At the r2SCAN meta-GGA level, Ge on Si's site next to Hf on Si's site in beta-Si3N4 [P63/m] (net spin 1 μB at charge -1 and 0 μB at charge -2, in a metastable form at charge -1) (remark: it has rearranged away from the named sites; one charge is never the lowest (negative U); such energies were too low in their lab check) shows a vertical emission energy if radiative (electron capture at charge -1) of 1.42 eV, a vertical photoionization energy (electron release from charge -2) of 4.01 eV, a vertical emission energy if radiative (hole capture at charge -2) of 0.98 eV and a vertical photoionization energy (hole release from charge -1) of 3.57 eV.
At the HSE06 hybrid DFT level, hafnium substituting for indium next to a fluorine interstitial defect in InGaZnO$_{4}$ [P2/m] (cation-ordered structure, In site coordinated by 6 O, average distance 2.19 Å, total magnetic moment 1 μB for q = +1 and 0 μB for q = 0, metastable configuration for q = +1) (remark: such energies were too low in their lab check) shows a vertical emission energy if radiative (electron capture at charge +1) of 0.73 eV and a vertical photoionization energy (hole release from charge +1) of 2.29 eV.